{"formula": "SiO2 on a Si(110) substrate", "case": "Si dangling bond (backed by three Si, a centre of the Pb family) with added Cl near the interface, 0.8 Å deep in Si, measured from interface 2", "xc": "HISS", "remark": "one site in one model; shallow levels aren't counted; a lower structure may be missing", "stable charge across the gap of Si [e]": 0.00}